Simulation summary

With DFT-r2SCAN, we obtain for ZnCdHg2S3Se in Pm a mixing enthalpy with respect to Pm Cd2Hg2S3Se and Pm Zn2Hg2S3Se of 4.083 meV atom⁻¹.